DFT results

crystal  symmetry  case  method  remark  volume change per B atom relative to the pure host [Å³]
Si  Fd-3m  ordered alloy with B on 1 of 16 Si sites, neutral Si15B cell of symmetry F-43m  DFT (r2SCAN)  good to about 1 Å³  -17.4